Computed values

LDA run on Co₂PbV in #139, on the lattice of VCo2Ge finished: net moment = 0.33 μB/atom